First-principles data

With MACE-MPA-0 (machine-learned potential), we obtain for Pd2CuAgBr12 in C2/m, #12 (remark: doubtful: it includes the strain energy of another functional's geometry) a formation energy referenced to the C2/m phases of PdCuBr6 and PdAgBr6 of 0.620 meV atom⁻¹.